{"formula": "CuAl2GeO6", "sg": "P-3m1", "xc": "rev-vdW-DF2", "power reflection coefficient at 589 nm [%]": 7.913, "real part of the complex refractive index at 589 nm": 1.723, "extinction coefficient k at 589 nm": 0.264, "real part of the complex refractive index at 193 nm": 2.011, "extinction coefficient k at 193 nm": 0.301}
{"formula": "Mn2Au4Pd3", "sg": "C2/m", "xc": "PBEsol", "remark": "not the ground state", "ΔE_f [eV atom⁻¹]": -0.15}
{"formula": "LaCN2Cl", "sg": "P21/m", "case": "(001) plane strained biaxially by -3.6%, remaining dimensions unchanged", "xc": "PBEsol", "energy difference ΔE with respect to the unstrained lattice [meV/atom]": 35.07, "average of the two in-plane principal stresses (tension taken as positive) [GPa]": -10.73}
{"formula": "Ti4PtGa", "sg": "I422", "xc": "MS-B86bl", "remark": "doubtful: it includes the strain energy of another functional's geometry", "ΔE_f [eV atom⁻¹]": -0.50}